DFT results

[ωB97M-V//ωB97X-D3(BJ)] gaseous MnCp2 (remark: a ground state's spin is unsure): energy of the doublet relative to the sextet = 12.3 kJ/mol